Computed values

HfZrC (space group R$\bar{3}$m) | DFT-r2SCAN | volume: 16 Å³/atom